DFT results

MgIn2Se2S2 (R-3m)
functional: r²SCAN+rVV10
theoretical band gap energy Eg of the free-standing monolayer: 1.98 eV
theoretical minimum direct band gap of the monolayer: 1.98 eV

ZnIn2SeS3 (P2/m)
functional: HSE06
theoretical band gap energy Eg of the free-standing monolayer: 2.40 eV

AgW6Te6 (C2/m)
functional: r²SCAN+rVV10
theoretical band gap energy Eg of the free-standing monolayer: 0.00 eV

SiSe (silicon monoselenide) (Imma)
functional: HSE06
theoretical band gap energy Eg of the free-standing monolayer: 0.85 eV

YPSe2S2 (P-1)
functional: HSE06
theoretical band gap energy Eg of the free-standing monolayer: 2.66 eV

Cr2TaSe6 (C2/m)
functional: r²SCAN+rVV10
theoretical band gap energy Eg of the free-standing monolayer: 0.00 eV

HfTe5 (hafnium pentatelluride) (Cm)
functional: r²SCAN+rVV10
theoretical band gap energy Eg of the free-standing monolayer: 0.57 eV
theoretical minimum direct band gap of the monolayer: 0.85 eV
theoretical SOC-included band gap Eg of the monolayer: 0.36 eV

Te2Se (Pnnm)
functional: HSE06
theoretical band gap energy Eg of the free-standing monolayer: 1.17 eV

PtTeSe (P21/m)
functional: HSE06
theoretical band gap energy Eg of the free-standing monolayer: 1.31 eV

C26H22Ag2F14O4S2 (P-1)
functional: r²SCAN+rVV10
theoretical band gap energy Eg of the free-standing monolayer: 3.37 eV
theoretical minimum direct band gap of the monolayer: 3.37 eV

V2Te2O7F2 (P-1)
functional: HSE06
theoretical band gap energy Eg of the free-standing monolayer: 3.72 eV

Sb2Si3O9 (P63/m)
functional: r²SCAN+rVV10
theoretical band gap energy Eg of the free-standing monolayer: 5.47 eV
theoretical SOC-included band gap Eg of the monolayer: 5.38 eV

PbVI4 (C2/m)
functional: r²SCAN+U+rVV10
theoretical band gap energy Eg of the free-standing monolayer: 2.64 eV
theoretical smallest vertical gap between same-spin bands of the free-standing layer: 2.68 eV
theoretical SOC-included band gap Eg of the monolayer: 2.13 eV

ordered PtSe0.5S1.5 (C2/m)
functional: HSE06
theoretical band gap energy Eg of the free-standing monolayer: 2.30 eV

Cu2Ga2Se7Cl8 (C2/c)
functional: HSE06
theoretical band gap energy Eg of the free-standing monolayer: 2.74 eV

GaSCl (Pmn21)
functional: HSE06
theoretical band gap energy Eg of the free-standing monolayer: 4.60 eV

C6H4KNO3 (P21/c)
functional: HSE06
theoretical band gap energy Eg of the free-standing monolayer: 2.65 eV

C6H6N4Ni (Pbcn)
functional: HSE06
theoretical band gap energy Eg of the free-standing monolayer: 4.34 eV

BiCuP2Se6 (R-3)
functional: HSE06
theoretical band gap energy Eg of the free-standing monolayer: 2.24 eV

Lu2CI2 (P-3m1)
functional: HSE06
theoretical band gap energy Eg of the free-standing monolayer: 1.13 eV

Pr2GeBrCl (P3m1)
functional: HSE06
remark: 4f levels left out
theoretical band gap energy Eg of the free-standing monolayer: 0.54 eV

Mn3Cl7F (Cm)
functional: HSE06
theoretical band gap energy Eg of the free-standing monolayer: 1.16 eV

Sn3O4 (tritin tetraoxide) (P21/c)
functional: HSE06
theoretical band gap energy Eg of the free-standing monolayer: 3.68 eV

CaTc2O8 (P-3m1)
functional: r²SCAN+rVV10
theoretical band gap energy Eg of the free-standing monolayer: 3.94 eV
theoretical minimum direct band gap of the monolayer: 3.96 eV

C9H6CoN8O2 (C2)
functional: HSE06
theoretical band gap energy Eg of the free-standing monolayer: 3.18 eV

CH3O3PSn (tin(II) methylphosphonate) (P21/c)
functional: r²SCAN+rVV10
theoretical band gap energy Eg of the free-standing monolayer: 4.23 eV
theoretical SOC-included band gap Eg of the monolayer: 4.21 eV

InCl (indium monochloride) (Cmcm)
functional: HSE06
theoretical band gap energy Eg of the free-standing monolayer: 3.62 eV

Sb2S6O21 (P-1)
functional: HSE06
theoretical band gap energy Eg of the free-standing monolayer: 6.01 eV

Cr3SeBr7 (P3m1)
functional: r²SCAN+U+rVV10
theoretical band gap energy Eg of the free-standing monolayer: 1.73 eV
theoretical smallest vertical gap between same-spin bands of the free-standing layer: 1.93 eV

InSiTe (R-3m)
functional: HSE06
theoretical band gap energy Eg of the free-standing monolayer: 1.53 eV

NaBC6H3F5 (P21)
functional: HSE06
theoretical band gap energy Eg of the free-standing monolayer: 5.19 eV

Ba3Rh (Cmcm)
functional: r²SCAN+rVV10
theoretical band gap energy Eg of the free-standing monolayer: 0.00 eV